Task: estimate the transition-state theory on optB88-vdW//r2SCAN+rVV10 result for the reaction C2H5S2* → C2H4S + S* + H* at a full inhibitor layer of 1,2-ethanedithiol (bound by ethanedithiol + OH* → C2H5S2* + H2O; 3.3 per nm²) on amorphous HfO2 film surface with an areal OH density of 6.7/nm² (1.19 nm² periodic slab model) (remark: r2SCAN+rVV10 missed its lab check on layers' densities and losses; one patch of a glass that a learned potential made; with estimated vibrations).
Answer: log10 of the forward rate constant in s⁻¹ at 250 °C -7.2

Task: estimate the transition-state theory on HSE06-D3(BJ)//r2SCAN+rVV10 result for the reaction C4H10O3P* + H* → C4H10 + HO3P* at a full inhibitor layer of butylphosphonic acid (bound by BuPO3H2 + OH* → PC4H10O3* + H2O; 1.4 per nm²) on amorphous WO3 with 4.1 OH/nm² (model of the native oxide on W) (1.46 nm² periodic slab model) (remark: r2SCAN+rVV10 missed its lab check on layers' densities and losses; a lower path may exist; one patch of a glass that a learned potential made; with estimated vibrations).
Answer: log10 of the forward rate constant in s⁻¹ at 250 °C -13.8